Calculated properties

According to hybrid DFT (HSE06), a sheet of BiSb3Se3Te3 (Cm, No. 8) (2 layers thick) (remark: doubtful: the step to a band edge, which was taken from another method's bands, may not hold here) has a calculated E_gap of 0.23 eV.
At the PBE+D3(BJ) level, HfZr2S4Se2 (Cm, No. 8) shows a calculated E_gap of 0.47 eV.
According to hybrid DFT (HSE06), a (100) slab of Cd3SeTe2 (I-4m2, No. 119) (thickness t = 4.5 Å) has a calculated E_gap of 2.62 eV.
At the MS2 level, palladium(II) selenide (PdSe) (P63/mmc, No. 194) shows a calculated E_gap of 0.00 eV. In experiments on PdSe (P42/m), the band gap is 0.2 eV (thermal gap).